Task: estimate the HSE06 hybrid DFT result for a neutral Sb-on-As antisite in Ga2Al2AsSb3 (Pmm2) (32-atom cell).
Answer: theoretical maximum gap around the Fermi energy 0.937 eV and theoretical E$_{gap}$ (HOMO-LUMO) 0.937 eV

Q: What does PBEsol+SOC give for the (10$\bar{1}$0) surface plane of trigonal TiNbFe$_{4}$ (#164) (4.0 Å film) (remark: doubtful)?
A: The surface formation energy is 3.03 J m-2.

Q: What does HSE12s give for a sheet of Cu2MoSe4 (I-42m) (3 layers)?
A: The valence band maximum below the vacuum level is 5.97 eV.

Q: What does DFT (PBEsol) give for a neutral In interstitial in Sr2Ag3InGa4 (P-4m2) (30-atom cell)?
A: The mean density of states in a window of roughly ±0.4 eV centred on E$_{F}$ is 0.389 states/eV per atom.